DFT results

monoclinic C<sub>16</sub>H<sub>10</sub>HgN<sub>4</sub>S<sub>4</sub> [C2], under 3 GPa | HSE06+D3 | computed E<sub>gap</sub> 3.27 eV
monoclinic Ta<sub>3</sub>Ti<sub>2</sub>Si<sub>4</sub> [P2<sub>1</sub>/c], fixed Hf<sub>2</sub>Ta<sub>3</sub>Si<sub>4</sub> cell | HSE12+SOC | computed E<sub>gap</sub> 0.00 eV
rhombohedral AuNa<sub>3</sub>S<sub>2</sub> [R32], fixed Ag<sub>3</sub>AuS<sub>2</sub> cell | HSE12s | computed E<sub>gap</sub> 3.64 eV
tetragonal CrO [P4<sub>2</sub>/mmc], (001) plane strained biaxially by -0.8% | DFT-HSE06 | computed E<sub>gap</sub> 3.09 eV
orthorhombic Al<sub>3</sub>B<sub>3</sub>N<sub>4</sub>As<sub>2</sub> [Amm2] | HSE06+D3(BJ) | computed E<sub>gap</sub> 0.00 eV
hexagonal SnInCu<sub>2</sub>Ni<sub>2</sub> [P-6m2] | DFT-HSE06 | computed E<sub>gap</sub> 0.00 eV
monoclinic Ag<sub>3</sub>ScAs<sub>2</sub>O<sub>8</sub> [C2/m] | v2-sregTM | computed E<sub>gap</sub> 1.14 eV
rhombohedral MgSn<sub>2</sub>Pb<sub>2</sub>Te<sub>5</sub> [R3m] | DFT-HSE06 | computed E<sub>gap</sub> 0.69 eV
tetragonal NbTa<sub>5</sub>Si<sub>4</sub> [P4/m] | DFT-PBEsol | computed E<sub>gap</sub> 0.00 eV
tetragonal CuPdHf [I4mm], (110) plane strained biaxially by -0.5% | DFT-HSE06 | computed E<sub>gap</sub> 0.00 eV
orthorhombic Zn<sub>2</sub>Cd<sub>2</sub>MgO<sub>5</sub> [C222<sub>1</sub>] | DFT-HSE06 | computed E<sub>gap</sub> 2.03 eV
orthorhombic ZnPd<sub>2</sub>Ca<sub>2</sub> [Immm], shear strain of +3.6% between the [010] and [100] directions | r²SCAN+D3(BJ) | computed E<sub>gap</sub> 0.00 eV
rhombohedral Cd<sub>6</sub>MgS<sub>7</sub> [R3m], (0001) plane strained biaxially by +1.5% | TASK | computed E<sub>gap</sub> 2.83 eV
trigonal Zn<sub>2</sub>Cd<sub>3</sub>MgS<sub>6</sub> [P3m1], (11-20) plane strained biaxially by -1% | DFT-HSE06 | computed E<sub>gap</sub> 2.52 eV
orthorhombic IrRuY [Imma], (001) plane strained biaxially by -2.4% | DFT-r2SCAN | computed E<sub>gap</sub> 0.00 eV
tetragonal MgSrF<sub>4</sub> [I4<sub>1</sub>/a] | DFT-HSE06 | computed E<sub>gap</sub> 9.04 eV